DFT results

We ran rev-vdW-DF2 on HCOOH* dissociation into HCOO* + H* on the Ir(111) surface at an acac coverage of 1.9 nm⁻² (1.61 nm² cell, acac: acetylacetonate) (remark: this method missed its lab check on clean surfaces' barriers; any barrier to entering the layer is left out) and found that its energy of the transition state relative to the gas-phase reactant is -0.40 eV. When Ru(cyclo[CH$_{2}$CHCHCHCHCH])(CO)$_{3}$* → Ru(CO)$_{3}$* + cyclo[CH$_{2}$CHCHCHCHCH]* on the Al/Ru-terminated RuAl(110) surface is calculated with optB88-vdW//rev-vdW-DF2 (remark: this method puts whole depositions too far uphill; a ligand is bound by another atom than usual), the reaction energy (each species adsorbed separately) is -0.54 eV. We ran r²SCAN-D4//ωB97X-D3(BJ) on the gas-phase protolysis TiCl2F2 + HF → TiClF3 + HCl (remark: the same calculation in ωB97M-V missed its lab check on transition metals' reaction enthalpies) and found that its reaction enthalpy at 298 K is -28.8 kJ/mol. We ran PBEsol on HSE06 geometries on substitutional zirconium on the aluminum site adjacent to an interstitial hydrogen atom in alpha-Al$_{2}$O$_{3}$ (R$\bar{3}$c, No. 167) (charge -2, spin 1, about C3 symmetry, nucleus: Zr with 1 H at 1.78 Å and 6 O at 2.15 to 2.26 Å, part of the defect and with the most spin) (remark: hardly checked against measurements for such a metal; not a gapped ground state in this method; much of the isotropic part may be the PAW potential's error; the isotropic part is numerically unsure by about 3 MHz; the orbital term is left out, and may be large; the isotropic part lacks core polarization) and found that its isotropic ⁹¹Zr hyperfine coupling a is 87.3 MHz. We ran r²SCAN-D4//ωB97X-D3(BJ) on the reaction of gaseous Pt(CH$_{3}$)$_{2}$(cod) with SiH$_{2}$Cl$_{2}$ to give PtH(CH$_{3}$)(cod) and SiHCl$_{2}$CH$_{3}$ (cod: 1,5-cyclooctadiene) (remark: not checked against measurements) and found that its reaction enthalpy at 298 K is -54.8 kJ/mol. When the reaction MoH2Cp2* → MoHCp2* + H* on Si-terminated tetragonal MoSi2(112) precovered with 3.6 N(CH3)2 per nm² (surface cell area 1.65 nm²) is calculated with r²SCAN+rVV10//rev-vdW-DF2 (remark: the same calculation in rev-vdW-DF2 missed its lab check on clean surfaces' barriers), the activation barrier from the adsorbed reactant is 0.75 eV. When substitutional cobalt on the lanthanum site in hexagonal La$_{2}$O$_{3}$ (P$\bar{3}$m1, No. 164) (total magnetization (μB): 3 for q = -1, 2 for q = -2, metastable minimum for q = -1) is calculated with HSE (remark: it has rearranged away from the named sites; the host also self-traps holes; such values missed their lab check), the emission width at 0 K (hole capture at charge -2) is 0.48 eV. We ran r²SCAN ΔSCF on C on O's site next to La on Zr's site in monoclinic ZrO2 (P21/c) (charge -1, on the O site with 4 Zr at 2.15 to 2.27 Å, atom: C with 1 O at 1.54 Å, 3 Zr at 2.10 to 2.37 Å and 1 La at 2.48 Å, part of the defect) (remark: such values missed their lab check; less sure, as charge may have moved towards the hole) and found that its core-level C 1s binding-energy shift (relative to interstitial C at charge +4) is -9.58 eV and its final-state (screening) part of the C 1s shift (relative to interstitial C at charge +4) is -1.33 eV.